DFT results

| compound | case | method | remark | Voronoi spin population of the atom [electrons] | integrated s spin density inside the atomic PAW sphere [electrons] | integrated p spin density inside the atomic PAW sphere [electrons] | d contribution to the site's PAW-sphere spin magnetisation [electrons] |
|---|---|---|---|---|---|---|---|
| Si | Mn_Si, charge +1, spin 1, about Td symmetry, nucleus: Si with 4 Si at 2.35 to 2.36 Å, 3.88 Å from the atom with the most spin, mean of 12 alike | HSE | may be spin-contaminated | -0.018 | 0.001 | -0.006 | -0.002 |